First-principles data

At the ωB97M-V//ωB97X-D3(BJ) level, gaseous ZnMe(OPh) (name: methyl(phenoxo)zinc) shows a cation relaxation energy (E_relaxed − E_neutral geometry) of -0.29 eV.
At the HSE06 on r²SCAN+rVV10 geometries level, an unsupported 6-cation-layer (100) slab cleaved from ferroelectric o-HfO2 (Pca21) (polar c direction, ε∥ = +3% (biaxial), both faces bare) (remark: this method missed its lab check; it may have no barrier to the lower form; only metastable; the k-mesh can miss a band edge) shows an average bulk-referenced IP of the two surfaces of 8.47 eV.
According to HSE06 hybrid DFT, the point defect Ta_i in beta-silicon nitride (No. 176) (charge -2, spin 1/2, about C1 symmetry, nucleus: N with 3 Si at 1.73 to 1.74 Å, 3.4 Å from the atom with the most spin) (remark: a lower, rearranged state exists) has an integrated p spin density inside the atomic PAW sphere of 0.006 electrons.
At the ωB97M-V//ωB97X-D3(BJ) level, the gas-phase ion-pair formation e⁻ + ZnCl2(PMe3) → ZnCl(PMe3)⁺ + Cl⁻ + e⁻ (remark: not checked against measurements) shows a 0 K thermochemical limit for the reaction of 6.38 eV.
At the r²SCAN+rVV10//rev-vdW-DF2 level, HI adsorbed on Si-terminated tetragonal WSi2(112) (remark: the same calculation in rev-vdW-DF2 missed its lab check; some starts fell apart, so it may be short-lived) shows a ΔE_ads (negative for stable adsorption) of -0.36 eV.
According to B2GP-PLYP-D3(BJ)//ωB97X-D3(BJ), the electron-induced loss of a singly charged hydrogen cation from gas-phase SiH(NiPr2) leaving neutral Si(NiPr2) and 2 free electrons (remark: not checked against measurements) has a 0 K thermochemical limit for the reaction of 16.71 eV.
At the TASK on r²SCAN geometries level, the F-43m SiGe host with indium incorporated at 3.7% of the silicon lattice positions (8.7×10²⁰ cm⁻³) (ordered alloy, periodically repeated neutral dopants, lattice constants fixed at the undoped r2SCAN values, no SOC) (remark: the same calculation in HSE06 missed its lab check) shows a theoretical ΔEg on doping (host-like band edges) of -0.201 eV.
At the RPBE on r²SCAN geometries level, a recoiling Si atom in SiC (P63mc) (4H polytype, on one of the polytype's inequivalent sites, bonded to 4 C, 192-atom cell at 0 K, kicked along [1 -0.01 -0.99 -0.23], 4° from pointing at a bonded neighbour, on a line that passes 0.1 Å from the C atom 1.9 Å ahead, one trajectory after a recoil of 20.6 eV) (remark: not checked against measurements) shows a maximum potential energy along the trajectory relative to the perfect crystal of 16.24 eV.
At the PBEsol on r²SCAN+rVV10 geometries level, a free-standing (-101) film of 8 cation layers cut from monoclinic (P21/c) Hf0.5Zr0.5O2 (Hf and Zr in alternate planes, with 3 H2O taken up on each face per 35 Å² cell) (remark: not checked against measurements) shows an energy with respect to the bulk monoclinic (P21/c) phase and isolated H2O at 0 K of -100.9 meV per cation.
According to PBE0-D3(BJ), the gas-phase reaction Mo(NtBu)2H(NMe2) → Mo(NtBu)2 + HNMe2 has a transition-state imaginary wavenumber (magnitude) of 1160 1/cm, a r‡(Mo···H), breaking of 1.808 Å, a r‡(Mo···N), breaking of 2.068 Å and a forming N-H bond length in the transition state of 1.323 Å.
According to HSE06 hybrid DFT, an N dangling bond (backed by three Al) with O in place of the N near the interface of Al2O3 on Al0.25Ga0.75N(0001) (1.3 Å deep in Al0.25Ga0.75N, interface 2, N-face (000-1) Al0.25Ga0.75N/Al2O3) (remark: one site in one model; shallow levels aren't counted) has a stable charge state at the VBM of Al0.25Ga0.75N of 1 e and a stable charge state at the CBM of Al0.25Ga0.75N of 0.00 e.
At the ωB97M-V//ωB97X-D3(BJ) level, the gas-phase dissociation C2HF5⁻ (much stretched) → CHF2CF2 + F⁻ (parent molecule: pentafluoroethane) (remark: not checked against measurements; the ion is at best metastable) shows a D(0 K) of 1.24 eV.